* bare Si(100) p(2×2) surface with tilted dimers, surface Si atom (bonded to 3 Si, and to Si of the adsorbate; 0.3 Å below the adsorbate-free surface's top heavy atom) beside reacted trisilylamine (split into H8NSi3 (on Si) and H (on Si)), coverage 0.85 × 10¹⁴ cm⁻²: r²SCAN+rVV10 (remark: other products may be lower) shortest Si–Si bond length 2.36 Å, maximum Si–Si bond length 2.41 Å, distance from Si to the bonded Si atom of the adsorbate 2.33 Å